[DFT (r2SCAN)] tetragonal HfZr2Ir [I-42m, No. 121], 193Ir Mössbauer spectrum: δ(Ir) relative to metallic Ir = 2.57 mm/s
[DFT (r2SCAN)] MgIrZnSi [P63mc], 193Ir Mössbauer spectrum: δ(Ir) relative to metallic Ir = 0.66 mm/s